Simulation summary

LDA gives ScNbO4 (Pnc2) (remark: doubtful: it includes the strain energy of another functional's geometry) a heat of formation of -3.5 eV per atom.
WC predicts that Na3SeO4F (#215) has a heat of formation of -1.6 eV per atom.
SCAN predicts that Ta4GeSi7 (#25) (remark: doubtful: it includes the strain energy of another functional's geometry) has a heat of formation of -0.3 eV per atom.
PET-OMat-S (machine-learned potential) gives ZrTi2CuIn2 (#139) a heat of formation of -0.2 eV per atom.
r2SCAN predicts that Ca4Rh2NiPdZn2 (Cm) has a heat of formation of -0.5 eV per atom.
PET-OMat-S (machine-learned potential) predicts that Zr5In3 (#65) has a heat of formation of -0.2 eV per atom.
SCAN+rVV10 gives In3NbO4 (#44) a heat of formation of -1.8 eV per atom.
SCAN predicts that Y3SbTe2 (#164) has a heat of formation of -1.4 eV per atom.
r2SCAN+rVV10 gives HfZrS2Se2 (#12) a heat of formation of -1.7 eV per atom.
HSE06 gives Sc6Ni2PdZn3 (#65) a heat of formation of -0.5 eV per atom.
WC gives Ba3Mg3SbAs2H3 (#146) a heat of formation of -0.8 eV per atom.
HSE06 gives B3P2Bi (#156) (remark: doubtful: it includes the strain energy of another functional's geometry) a heat of formation of 0.2 eV per atom.
r2SCAN gives CdNb2O6 (#12) a heat of formation of -2.6 eV per atom.
r2SCAN+D3(BJ) gives cinnabar-type HgSe (P3221) a heat of formation of -0.3 eV per atom. Measurements on HgSe (F-43m) find a formation enthalpy of -10.4 kcal/mol (298 K).
PET-MAD-S 1.6+D3(BJ) (machine-learned potential) gives Sr2H4SeS3 (#8) a heat of formation of -1.1 eV per atom.
LDA predicts that Li2CaI4 (#12) (remark: doubtful: it includes the strain energy of another functional's geometry) has a heat of formation of -1.7 eV per atom.